Crystal & Space group & System & Theory & Remark & Isotropic component of the ⁹¹Zr hyperfine tensor [MHz] \\
\hline
monoclinic zirconium oxide & P2$_1$/c & Cl$_{\mathrm{O}}$–F$_{\mathrm{O}}$ center, charge -1, spin 1/2, on the O site with 3 Zr at a mean 2.09 Å and the O site with 3 Zr at a mean 2.09 Å, about C1 symmetry, nucleus: Zr with 7 O at 2.06 to 2.29 Å, 3.26 Å from the atom with the most spin & DFT-HSE06 & hardly checked against measurements for such a metal; this charge is never the stable one; much of the isotropic part may be the PAW potential's error; the isotropic part is numerically unsure by about 3 MHz; the orbital term is left out, and may be large; the isotropic part lacks core polarization & 16.2 \\